Relaxed structures from a DFT study of the reaction Rh(cod)(Cp)* → Rh(Cp)* + cod* on Rh(111) precovered with 7.6 O per nm²

They can include metastable forms and reference structures, such as a clean host or a free molecule. Learned potentials proposed many of the starting structures, and made any amorphous part.

A slab (O12Rh100), relaxed in rev-vdW-DF2 with the first 50 atoms held:
112
Lattice="13.4753 0 0 -6.7377 11.67 0 0 0 27.5" pbc="T T F"
Rh 0 1.556 6
Rh 2.695 1.556 6
Rh 5.39 1.556 6
Rh 8.085 1.556 6
Rh 10.78 1.556 6
Rh -1.347 3.89 6
Rh 1.348 3.89 6
Rh 4.043 3.89 6
Rh 6.738 3.89 6
Rh 9.433 3.89 6
Rh -2.695 6.224 6
Rh 0 6.224 6
Rh 2.695 6.224 6
Rh 5.39 6.224 6
Rh 8.085 6.224 6
Rh -4.043 8.558 6
Rh -1.347 8.558 6
Rh 1.348 8.558 6
Rh 4.043 8.558 6
Rh 6.738 8.558 6
Rh -5.39 10.892 6
Rh -2.695 10.892 6
Rh 0 10.892 6
Rh 2.695 10.892 6
Rh 5.39 10.892 6
Rh 1.348 0.778 8.2
Rh 4.043 0.778 8.2
Rh 6.738 0.778 8.2
Rh 9.433 0.778 8.2
Rh 12.128 0.778 8.2
Rh 0 3.112 8.2
Rh 2.695 3.112 8.2
Rh 5.39 3.112 8.2
Rh 8.085 3.112 8.2
Rh 10.78 3.112 8.2
Rh -1.347 5.446 8.2
Rh 1.348 5.446 8.2
Rh 4.043 5.446 8.2
Rh 6.738 5.446 8.2
Rh 9.433 5.446 8.2
Rh -2.695 7.78 8.2
Rh 0 7.78 8.2
Rh 2.695 7.78 8.2
Rh 5.39 7.78 8.2
Rh 8.085 7.78 8.2
Rh -4.043 10.114 8.2
Rh -1.347 10.114 8.2
Rh 1.348 10.114 8.2
Rh 4.043 10.114 8.2
Rh 6.738 10.114 8.2
Rh 4.043 2.335 10.313
Rh 9.433 2.334 10.336
Rh -0.009 4.671 10.338
Rh 8.092 4.676 10.338
Rh -2.699 9.327 10.34
Rh 5.385 9.331 10.346
Rh 0.007 0.012 10.37
Rh 2.679 0.005 10.37
Rh 8.073 0 10.395
Rh 1.352 2.347 10.377
Rh 6.739 2.335 10.412
Rh 12.112 2.329 10.36
Rh -2.698 4.671 10.382
Rh 2.698 4.656 10.374
Rh 5.396 4.666 10.406
Rh -1.342 6.992 10.38
Rh 1.348 7.024 10.367
Rh 4.038 6.988 10.389
Rh 6.739 7.013 10.367
Rh 9.421 7.003 10.39
Rh -0.006 9.337 10.357
Rh 2.695 9.343 10.364
Rh 8.08 9.329 10.399
Rh -1.362 11.668 10.382
Rh 4.048 11.658 10.363
Rh -2.714 10.889 12.546
Rh 5.426 10.936 12.546
Rh 5.383 1.513 12.593
Rh 10.787 1.514 12.567
Rh -0.013 1.588 12.564
Rh 2.7 1.587 12.582
Rh 4.052 3.843 12.587
Rh -1.424 3.877 12.607
Rh 9.484 3.908 12.605
Rh -2.687 6.149 12.582
Rh 0.027 6.221 12.588
Rh 2.679 6.161 12.561
Rh 8.074 6.251 12.6
Rh 3.985 8.508 12.624
Rh -0.083 10.912 12.579
Rh 2.746 10.877 12.636
Rh 8.067 1.514 12.71
Rh 1.317 3.888 12.698
Rh 6.765 3.888 12.653
Rh 5.332 6.187 12.658
Rh -4.066 8.519 12.701
Rh -1.349 8.489 12.659
Rh 1.326 8.601 12.682
Rh 6.736 8.585 12.705
Rh -5.387 10.979 12.667
O 4.06 2.307 13.849
O 8.178 3.147 13.849
O 9.519 0.77 13.877
O -0.126 3.066 13.864
O 1.35 5.526 13.876
O 6.768 5.476 13.85
O -2.7 7.63 13.876
O 5.33 7.767 13.868
O 2.724 9.331 13.9
O -0.086 9.435 13.871
O -3.975 10.188 13.851
O 6.669 10.228 13.866
